First-principles data

With optB88-vdW//rev-vdW-DF2, we obtain for the reaction 2 MoH2Cp2(g) + 15/16 (CH3)2NNH2(g) → Mo2N(s) + 67/16 CpH(g) + 15/16 CH4(g) + 7/8 NH3(g) (remark: this method missed its lab check, putting depositions too far uphill) a reaction energy (electronic) of -2.07 eV, a ΔG at 200 °C with each gas at 1 bar of -4.51 eV, a ΔG at 300 °C with each gas at 1 bar of -5.02 eV and a ΔG at 400 °C with each gas at 1 bar of -5.51 eV.